Task: estimate the r2SCAN with spin–orbit coupling result for valence-band holes in CdGaSbS (space group No. 160) (remark: The undoped crystal's own electrons and holes change the coefficient by 10 μV/K or more up to 10¹⁸ per cm³ at 600 K and up to 10¹⁹ at 900 K, and the second set's often at heavier doping and lower temperature too. Those values hang on the gap, and on giving electrons and holes the same relaxation time. r2SCAN usually makes a gap too narrow. HSE06 gives these bands a gap of 0.68 eV).
Answer: highest power factor over relaxation time (with a coefficient of at least 100 microvolt per K, 600 K) 9.3 ×10¹⁰ W/(m K² s) and highest power factor over relaxation time (with a coefficient of at least 100 microvolt per K, 900 K) 18 ×10¹⁰ W/(m K² s)

Task: estimate the HSE06 with spin–orbit coupling result for free carriers (electrons) in Ti3SnO8 (space group No. 71).
Answer: Seebeck coefficient at 300 K (doping 1e+18 per cm³) -536 μV/K, Seebeck coefficient at 300 K (doping 1e+19 per cm³) -340 μV/K, Seebeck coefficient at 300 K (doping 1e+20 per cm³) -166 μV/K and Seebeck coefficient at 300 K (doping 1e+21 per cm³) -63 μV/K

Task: estimate the r2SCAN with spin–orbit coupling result for electrons in In2GeSe (space group I-42d) (remark: The undoped crystal's own electrons and holes change the coefficient by 10 μV/K or more up to 10¹⁸ per cm³ at 600 K and up to 10¹⁸ at 900 K, and the second set's often at heavier doping and lower temperature too. Those values hang on the gap, and on giving electrons and holes the same relaxation time. r2SCAN usually makes a gap too narrow. HSE06 gives these bands a gap of 0.43 eV).
Answer: Seebeck coefficient at 900 K (doping 1e+18 per cm³) -94 μV/K and Seebeck coefficient at 900 K (doping 1e+19 per cm³) -94 μV/K

Task: estimate the r²SCAN result for YSc5N6 (space group No. 12) (at T = 600 K).
Answer: lattice thermal conductivity (a) 6.9 W/(m K), lattice thermal conductivity (b) 6.8 W/(m K) and lattice thermal conductivity (c) 7.2 W/(m K)

Q: What does r2SCAN with spin–orbit coupling give for valence-band holes in K3AuGe4 (space group No. 59) (remark: The undoped crystal's own electrons and holes change the coefficient by 10 μV/K or more up to 10¹⁸ per cm³ at 900 K, and the second set's often at heavier doping and lower temperature too. Those values hang on the gap, and on giving electrons and holes the same relaxation time. r2SCAN usually makes a gap too narrow. HSE06 gives these bands a gap of 1.13 eV)?
A: The highest power factor over relaxation time (300 K) is 18 ×10¹⁰ W/(m K² s), the highest power factor over relaxation time (600 K) is 52 ×10¹⁰ W/(m K² s) and the highest power factor over relaxation time (900 K) is 92 ×10¹⁰ W/(m K² s).

Task: estimate the r²SCAN result for Sr2MnS3 (space group Pnma).
Answer: rms displacement at 298 K (S, a) 0.099 Å, rms displacement at 298 K (S, b) 0.096 Å and rms displacement at 298 K (S, c) 0.100 Å

Q: What does r²SCAN give for Sr2Al2SiO7 (space group No. 4) (at T = 600 K)?
A: The lattice thermal conductivity is 2.3 W/(m K), the isotopically pure lattice thermal conductivity is 2.3 W/(m K), the lattice thermal conductivity in 100 nm grains is 1.9 W/(m K), the lattice thermal diffusivity is 0.85 mm²/s, the isochoric heat capacity is 2.74 MJ/(m³ K) and the heat capacity weighted anharmonic linewidth percent of frequency is 3.6.

Task: estimate the r²SCAN result for BaRh2Ge4S6 (space group No. 61).
Answer: highest phonon frequency 414 cm-1, mean phonon frequency 216 cm-1, Debye temperature of the mean phonon frequency 413 K, widest phonon gap 24 cm-1, zero point energy 40.1 meV/atom and isochoric specific heat at 298 K 0.354 J/(g K)

Task: estimate the r2SCAN+U and HSE06 result for Sr3Fe2O4Cl2 (space group No. 139).
Answer: strongest infrared line 292 cm-1, strongest infrared line's intensity 2591 km/mol, total infrared intensity 5730 km/mol and highest polar longitudinal frequency 601 cm-1

Q: What does r2SCAN+U give for NaMnF4 (space group No. 14)?
A: The mean phonon frequency (Na) is 197 cm-1, the mean phonon frequency (Mn) is 301 cm-1 and the mean phonon frequency (F) is 290 cm-1.

Q: What does r2SCAN+U+rVV10 and HSE06 give for NiRe2O8 (space group C2/m)?
A: The electronic permittivity is 3.27, the ionic permittivity is 1.65, the refractive index is 1.81, the birefringence is 0.077, the reflectance below the gap is 0.083 and the electronic polarisability is 16.1 Å³ per formula unit.

Task: estimate the r2SCAN with spin–orbit coupling result for BaSrAg2P2 (space group P-3m1) (remark: The undoped crystal's own electrons and holes change the coefficient by 10 μV/K or more up to 10¹⁹ per cm³ at 600 K and up to 10¹⁹ at 900 K, and the second set's often at heavier doping and lower temperature too. Those values hang on the gap, and on giving electrons and holes the same relaxation time. r2SCAN usually makes a gap too narrow. HSE06 gives these bands a gap of 0.72 eV).
Answer: undoped Seebeck coefficient (300 K) 349 μV/K, undoped Seebeck coefficient (600 K) 189 μV/K and undoped Seebeck coefficient (900 K) 132 μV/K